GeSe in non-crystalline form, reaction Ge-Ge + H2O → Ge-OH + H-Ge of one molecule with one Ge-Ge bond, at one 2.56 Å bond picked as typical, with the attacked Ge bonded to 1 Se and 2 Ge, and the leaving Ge to 1 Se and 3 Ge at angles of 98°, 128° and 132° to the bond, with the molecule beside it, before it reacts
functional: r²SCAN+rVV10
remark: a learned potential made the glass; other bonds change too
net Bader charge of the germanium atom under attack: 0.36 e
Bader charge q(Ge) of the leaving atom: 0.30 e
atoms-in-molecules (AIM) net charge of the molecule's oxygen: -1.30 e
net atomic charge of the transferred H from Bader analysis: 0.62 e